Computed values

With HSE06@PBE, we obtain for the (010) surface of hafnium zirconate (HfZrO4) [#11] (5.4 Å film) an ionization potential of 6.71 eV.
Calculations on a two-dimensional structure of AlB2N3 with DFT (r2SCAN) yield an ionization potential of 5.65 eV.
With DFT (r2SCAN), we obtain for the (110) surface of zinc blende cadmium(II) selenide [#216] (6.5 Å film) an ionization potential of 5.88 eV. When CdSe (wurtzite, P63mc) is measured, the ionisation energy is 6.62 eV ((110) face, photothreshold).
With rSCAN, we obtain for the (11-20) surface of cadmium mercury telluride CdHgTe2 [#160] (9.4 Å film) an ionization potential of 5.42 eV.
Calculations on the (110) surface of zircon-type lutetium orthophosphate (7.2 Å film) with DFT (PBE) yield an ionization potential of 7.43 eV.
With DFT (PBE), we obtain for the (10-10) surface of lonsdaleite (C) [P63/mmc] (17.4 Å film, hydrogen-capped) an ionization potential of 2.86 eV.
Calculations on the (11-20) surface of w-boron nitride [#186] (6.4 Å film) with HSE06@PBE yield an ionization potential of 7.35 eV.
With HSE06@PBE, we obtain for the (11-20) surface of gallium aluminum arsenide GaAl2As3 [#156] (4.0 Å film) an ionization potential of 5.89 eV.
With DFT (PBE), we obtain for a two-dimensional structure of ScNbN2Br2 (remark: doubtful) an ionization potential of 6.88 eV.
Calculations on the (11-20) surface of aluminium oxide (Al2O3) [#148] (4.8 Å film) with DFT (PBEsol) yield an ionization potential of 7.02 eV.
Calculations on a two-dimensional structure of hafnium disulphide (HfS2) with DFT (PBEsol) yield an ionization potential of 6.31 eV.
Calculations on the (110) surface of hafnon (hafnium orthosilicate) (9.3 Å film) with HSE06@PBE yield an ionization potential of 9.19 eV.
Calculations on the (100) surface of LiBiSeTe [Pmn21] (6.7 Å film) with SCAN yield an ionization potential of 5.06 eV.
Calculations on the (010) surface of tantalum(V) oxide (Ta2O5) [#59] (13.0 Å film) with PBE0@PBE yield an ionization potential of 7.20 eV.
With DFT (PBEsol), we obtain for the (010) surface of sodium indium cobalt oxide Na3In2CoO6 [#12] (14.1 Å film) an ionization potential of 3.63 eV.
With LAK, we obtain for the (110) surface of R-Nb2O5 [C2/m] (7.3 Å film) an ionization potential of 7.10 eV. When Nb2O5 (phase not stated) is measured, the ionisation energy is 7.79 eV.
With DFT (PBEsol), we obtain for the (11-20) surface of Tl2ClBr [R-3m] (4.5 Å film) an ionization potential of 5.82 eV.
Calculations on a (001) film of TeO2 (about 9 Å thick, with Si for the outermost Te) with DFT (PBEsol) yield an ionization potential of 6.44 eV.
Calculations on the (100) surface of magnesium mercury telluride MgHg2Te3 [#119] (4.6 Å film) with DFT (r2SCAN) yield an ionization potential of 5.49 eV.
Calculations on the (001) surface of rock salt silver(I) bromide [#225] (5.8 Å film) with HSE06@PBE yield an ionization potential of 6.71 eV. Experimentally, AgBr (Fm-3m) has an ionisation energy of 6 eV (p-type).
With HSE06@PBE, we obtain for the (0001) surface of hexagonal germanium oxide (5.7 Å film) an ionization potential of 9.52 eV.
With hybrid DFT (HSE06), we obtain for the (010) surface of Sn2STe [#8] (6.4 Å film) (remark: doubtful: the step to a band edge, which was taken from another method's bands, may not hold here) an ionization potential of 4.46 eV.
With r2SCAN+rVV10, we obtain for a two-dimensional structure of nickel dibromide (NiBr2) [#166] (1 layer) an ionization potential of 6.61 eV.
Calculations on the (010) surface of yttrium scandium indium nitride YSc2In2N5 [#44] (4.6 Å film) with PW91 yield an ionization potential of 3.94 eV.